Calculated properties

Task: estimate the ωB97M-V//ωB97X-D3(BJ) result for the product complex of the gas-phase abstraction Ti(N(CH3)2)2Cl2 + O → Ti(CH3NCH2)(N(CH3)2)Cl2 + OH (triplet) (remark: not checked against measurements).
Answer: 298 K enthalpy referenced to the isolated reactants -379.9 kJ mol⁻¹

Task: estimate the optB88-vdW//rev-vdW-DF2 result for Ir(EtCp)(chd) adsorbed on Ir(211) precovered with 5.5 H per nm² (1.82 nm² cell, chd: 1,3-cyclohexadiene) (remark: the same calculation in rev-vdW-DF2 missed its lab check on clean surfaces; an adsorbate's ring lies on the surface, and has nearly left its metal).
Answer: adsorption energy, with more negative values meaning stronger binding -3.42 eV and adsorption energy difference from the bare surface (positive if weaker) 1.42 eV

Task: estimate the HSE06-D3(BJ)//r²SCAN+rVV10 result for the etch step (*Ge)3GeH + I(g) → (*Ge)3Ge• + HI(g) (I• taking H) on Ge(111), with one H on each top Ge atom (1.25 nm² cell) (remark: this method missed its lab check on barriers; a barrierless path may exist; a lower path may exist; its electronic state is in doubt; no saddle was found; semilocal DFT tends to lower or remove radicals' barriers).
Answer: ΔE‡ relative to the adsorbed reactants 0.46 eV

Task: estimate the optB88-vdW//rev-vdW-DF2 result for HCO on the (110) surface of molybdenum precovered with 6.2 iodine atoms per nm² (1.12 nm² cell) (remark: the same calculation in rev-vdW-DF2 missed its lab check on clean surfaces).
Answer: formation energy w.r.t. CH4(g) + H2O(g) + H2(g) 0.91 eV and adsorption energy difference from the bare surface (positive if weaker) 0.75 eV

Q: What does HSE06 give for the point defect Pd_Al in wurtzite aluminum nitride [P6_3mc] (charge 0, spin 3/2, about C3v symmetry, nucleus: Al with 4 N at 1.86 to 1.90 Å, 3.14 Å from the atom with the most spin, mean of 6 alike) (remark: the isotropic part lacks core polarization)?
A: The principal ²⁷Al hyperfine coupling of smallest magnitude is -0.34 MHz, the aluminum-27 A-tensor principal value ranked second by magnitude is -1.34 MHz and the largest-magnitude principal value of the ²⁷Al hyperfine tensor is -1.88 MHz.

Q: What does ωB97M-V//r²SCAN+rVV10 give for the reaction N-H* + HfCl4 → N-HfCl3* + HCl (first ligand exchange) on β-Si3N4(0001) with 6.0 NH2 and 6.0 NH per nm² (1.50 nm² cell) (remark: r2SCAN+rVV10 missed its lab check on barriers; a higher saddle may lie on the way; a lower path may exist)?
A: The activation energy (largest minimum-to-saddle rise) is 0.83 eV.

Q: What does RPBE give for one Ti adatom on strained Ta(110) (εxx = εyy = +1.5%) (remark: not checked against measurements; functionals disagree on its spin)?
A: The adatom migration barrier for hopping in the most favorable direction is 0.287 eV.

Task: estimate the r²SCAN + one-dimensional multiphonon theory with HSE06 coupling result for the Li_Ga–Zn_Ga complex in wurtzite gallium(III) nitride [P6_3mc] (net spin 1 μB at charge 0 and 2 μB at charge -1, in a metastable form at charge -1) (remark: the spin is unsure; other routes probably dominate; such values missed their lab check badly, and real capture can be far faster).
Answer: direct MPE hole capture cross section at 300 K (initial charge -1) 5.3e-20 cm²

Q: What does r²SCAN+rVV10 give for a regular Al-O bond near the interface of amorphous Al2O3 on amorphous SiO2 (0.6 Å into the amorphous Al2O3 from interface 1, total charge 0, reaction: among the atoms of Al-O + HF, a step that breaks Al-O, Al-O, Al-F and O-H and forms Al-F, Al-F, O-H and O-H) (remark: one path at one site in one model; not checked against measurements)?
A: The energy of reaction (final minus initial state) is 0.47 eV.

Task: estimate the r²SCAN+rVV10 result for the band of the bend of OH bonded to Si (mixed with the Si-O stretch of OH bonded to Si; motion of the slab's own bonds; the lower in wavenumber of 2 such; 2 modes per cell) at the reacting site after the step O-H* + O-Ru(C5H5)* → (O)2Ru* + CpH (earlier: RuCp2 binds at O-H and loses Cp as CpH) on amorphous SiO2 with 4.1 OH per nm² (1.5 nm² cell) (remark: not checked against measurements; one small patch, and a learned potential made the glass; the product may have lower forms).
Answer: IIR per cell (E ⊥ surface) 120 km/mol

Q: What does DD-PBE0 give for substitutional La replacing Hf at the monoclinic HfO2 (100) twin boundary (charge -1, one solute atom per 1.10 nm²) (remark: not checked against measurements; no finite-size charge correction)?
A: The E_seg at the most stable segregation site, relative to a substitutional site in bulk HfO2 (negative if bound) is -0.12 eV.

Q: What does r²SCAN+rVV10//rev-vdW-DF2 give for the step HCOOH* → HCOO* + H* on hfac-precovered Ru(0001) (1.3 hfac/nm²) (1.59 nm² cell, hfac: hexafluoroacetylacetonate) (remark: the same calculation in rev-vdW-DF2 missed its lab check on clean surfaces' barriers)?
A: The activation energy of the reverse reaction from the separately adsorbed products is 1.63 eV.